1. α-Al2O3 [R-3c], Ca on Al's site next to La on Al's site, charge 0, spin 1/2, about C1 symmetry, nucleus: Ca with 6 O at 2.03 to 2.47 Å, part of the defect, 2.47 Å from the atom with the most spin: PBEsol on HSE06 geometries ⁴³Ca quadrupolar coupling constant C_Q -5.96 MHz, atomic spin population (Voronoi partitioning) -0.002 electrons